Q: What does PET-MAD-S 1.6 (machine-learned potential) give for Na6AsBi (P-6m2)?
A: The Hill shear modulus is 9.95 GPa, the Young's modulus (Voigt–Reuss–Hill average) is 25.65 GPa, the stiffness matrix element C11 is 38.12 GPa, the stiffness matrix element C12 is 19.24 GPa, the stiffness matrix element C13 is 4.85 GPa and the stiffness matrix element C33 is 48.58 GPa.

Q: What does GGA-PBE give for cubic strontium magnesium molybdate?
A: The Hill shear modulus is 79.48 GPa, the Young's modulus (Voigt–Reuss–Hill average) is 197.8 GPa, the stiffness matrix element C11 is 229.1 GPa, the stiffness matrix element C12 is 78.84 GPa and the stiffness matrix element C44 is 82.54 GPa.

Q: What does GGA-PBEsol give for CuAu-I-type Ga2AsSb (with the lattice vectors of Al2AsSb) (remark: doubtful)?
A: The Hill shear modulus is 31.80 GPa, the Young's modulus (Voigt–Reuss–Hill average) is 79.86 GPa, the stiffness matrix element C11 is 97.29 GPa, the stiffness matrix element C12 is 27.95 GPa, the stiffness matrix element C13 is 37.73 GPa and the stiffness matrix element C33 is 89.03 GPa.

Task: estimate the MACE-MPA-0 (machine-learned potential) result for In2AlP3 (I-4m2) (with the lattice vectors of In2AlAs3).
Answer: Hill shear modulus 31.10 GPa, Young's modulus (Voigt–Reuss–Hill average) 76.16 GPa, stiffness matrix element C11 94.28 GPa, stiffness matrix element C12 12.39 GPa, stiffness matrix element C13 31.83 GPa and stiffness matrix element C33 73.95 GPa